DFT results

GGA-PBEsol predicts that IrPdGe (space group P4/nmm) has a lowest optical-branch frequency at the BZ center (negative for an imaginary mode) of 41.15 1/cm.
r²SCAN predicts that GaAl3N3P (space group Cm) has a lowest optical-branch frequency at the BZ center (negative for an imaginary mode) of 148.3 1/cm.